[PBEsol ΔSCF on r²SCAN+rVV10 geometries] bare TiN(100), surface Ti atom (bonded to 5 N, and to Cl of the adsorbate; 0.1 Å below the adsorbate-free surface's top heavy atom; one of 4 alike) beside intact adsorbed SiCl4, coverage 0.86 per nm² (remark: its lab check passed, but had no case like this; at best metastable, as a reacted form is lower): ΔBE(Ti 2p3/2) vs. the substrate peak = 0.01 eV